α-quartz silicon(IV) oxide, Sn_Si-Ge_Si complex, charge -1, spin 1/2, about C1 symmetry, nucleus: Ge with 4 O at 1.71 to 1.75 Å, part of the defect, 3.0 Å from the atom with the most spin
functional: HSE06
remark: a lower, rearranged state exists
quadrupole coupling eQVzz/h of ⁷³Ge: 39.5 MHz
field-gradient asymmetry η: 0.42
net spin on the atom (in its Voronoi cell): 0.015 electrons
net s spin on the atom (in its PAW sphere): -0.001 electrons
net p spin on the atom (in its PAW sphere): -0.006 electrons